Simulation summary

formula, case, theory, remark, result
HfO2:Li (6.25 cat%) in the monoclinic P21/c phase with compensating V_O on 4.69% of sites, "fully relaxed, single Hf30Li2O61 SQS", PBEsol, -, "tr(ε^S)/3 (static, relative) 17.2; lowest eigenvalue of the clamped static dielectric tensor 14.9; ε2^S (static, ε1^S ≤ ε2^S ≤ ε3^S, principal values) 18.0; ε_max^S (static, largest principal value) 18.7"
polar orthorhombic (Pca21) Hf0.5Zr0.5O2 with La on 3.12% of the cation sites and H on 1.56% of the anion sites, "stress-free, one quasi-random Zr16Hf15LaO63H cell", HSE06, -, "tr(ε^S)/3 (static, relative) 23.0; κ along the long axis a (static, fixed strain) 19.9; ε22(0), electronic plus ionic, at fixed strain 24.7; static dielectric tensor component ε33 at fixed strain, with 3 along the polar axis c 24.3"
perovskite KNbO3, "(111) film at +2% biaxial strain, space group Cm, pseudocubic axes a ≤ b ≤ c, single domain at 0 K and fixed strain", LDA, "the same calculation in r2SCAN+rVV10 missed its lab check; the cell is polar, so this may be a frozen ferroelectric's response", average static dielectric constant 48.3; static k value in the film thickness direction 47.0; εa(0) 43.0; εb(0) 50.9; static dielectric constant along c 50.9
perovskite GdScO3, "(111) film at -2% biaxial strain, space group P21/c, pseudocubic axes a ≤ b ≤ c, single domain at 0 K and fixed strain", r2SCAN+rVV10 with PBEsol's Born charges and ε∞, not checked against measurements, average static dielectric constant 24.0; static k value in the film thickness direction 24.7; εa(0) 25.6; εb(0) 23.2; static dielectric constant along c 23.2
"P42/nmc-phase ZrO2 whose cation sites are 6.25% Eu and whose O sites are 1.56% vacant, the vacancies compensating the dopant", "fully relaxed, single Zr30Eu2O63 SQS", r2SCAN+rVV10, this method missed its lab check, "tr(ε^S)/3 (static, relative) 41.8; lowest eigenvalue of the clamped static dielectric tensor 21.3; ε2^S (static, ε1^S ≤ ε2^S ≤ ε3^S, principal values) 51.6; ε_max^S (static, largest principal value) 52.6"
tetragonal ZrO2 (P42/nmc) in which aluminum takes 12.5% of the metal sites by successively filling neighboring metal planes normal to the polar phase's c axis and is compensated by vacancies at 3.12% of the oxygen positions, "Zr28Al4O62 supercell, cell shape and volume relaxed to zero stress", HSE06, "the same calculation in r2SCAN+rVV10 missed its lab check; the tetragonal cell is distorted, and is tetragonal only on average; the cell is held, and may deform if free; functionals disagree widely", "tr(ε^S)/3 (static, relative) 28.6; lowest eigenvalue of the clamped static dielectric tensor 18.1; ε2^S (static, ε1^S ≤ ε2^S ≤ ε3^S, principal values) 27.8; ε_max^S (static, largest principal value) 39.8"
Hf0.75Zr0.25O2 (Pca2₁) doped with Ti at 3.12% of the cation sublattice, "fully relaxed, single Hf23Zr8TiO64 SQS", r2SCAN, -, "tr(ε^S)/3 (static, relative) 24.0; κ along the long axis a (static, fixed strain) 20.8; ε22(0), electronic plus ionic, at fixed strain 26.3; static dielectric tensor component ε33 at fixed strain, with 3 along the polar axis c 24.9"
"ZrO2 (polar orthorhombic, No. 29) doped with Mg and W on 6.25% and 6.25% of the cation sites respectively", "fully relaxed, single Zr28Mg2W2O64 SQS", r2SCAN+rVV10, -, "tr(ε^S)/3 (static, relative) 26.0; κ along the long axis a (static, fixed strain) 21.6; ε22(0), electronic plus ionic, at fixed strain 27.6; static dielectric tensor component ε33 at fixed strain, with 3 along the polar axis c 28.8"